compound & case & method & remark & reaction energy per H atom for vacancy filling by H2 gas (negative if favourable), vacancy charge 0 empty and +1 filled, E_F at the conduction band minimum [eV] \\
\hline
an O vacancy holding one H in amorphous In-W oxide (In:W = 5:1) & mean over sites & HISS & a learned potential made the glass; not checked against measurements & -0.17 \\